{"formula": "rhombohedral SbIn₃O₆", "sg": "R3, no. 146", "xc": "DFT-PBEsol", "volume [Å3/atom]": 13.3}
{"formula": "tetragonal Pb₂HfSnO₆", "sg": "P4/mmm, no. 123", "xc": "PW91", "computed E_g^dir [eV]": 2.470}
{"formula": "monoclinic TaVO₅", "sg": "Pm, no. 6", "case": "in the unit cell of TaNbO₅", "xc": "rSCAN", "computed band gap [eV]": 0.69}
{"formula": "cubic praseodymium nitride (PrN)", "sg": "Fm-3m, no. 225", "case": "(001) biaxial strain, ε = +1%", "xc": "DFT (LDA)", "magnetization M [Bohr magnetons per atom]": 0.89}
{"formula": "Co3Cu4Pt", "sg": "P3m1", "case": "+1.6% biaxial strain in the (0001) plane", "xc": "EAM (force field)", "volume [Å3/atom]": 12.0}
{"formula": "tetragonal Cd₄HgTe₅", "sg": "I-4, no. 82", "case": "(001) biaxial strain, ε = -1%", "xc": "DFT-PBEsol", "strain perpendicular to the (001) plane [%]": 1.345}
{"formula": "trigonal InGaSSe", "sg": "P3m1, no. 156", "case": "(0001) biaxial strain, ε = +3.6%", "xc": "GW (G0W0 from PBE)", "computed band gap [eV]": 0.00}
{"formula": "cubic SmScIr₄", "sg": "F-43m, no. 216", "xc": "PET-OMat-S (machine-learned potential)", "formation energy from the elements [eV atom⁻¹]": -0.73}